Calculated properties

According to MVS, Sc3VHf3N8 (R-3m) has a density of states within about 0.4 eV of the Fermi level of 0.343 states/eV per atom. According to DFT-PBEsol, MnPd4Ag (P-1) (on the lattice of MnPd4Cu) has a density of states within about 0.4 eV of the Fermi level of 0.774 states/eV per atom and a largest spin moment on one atom of 3.774 μB.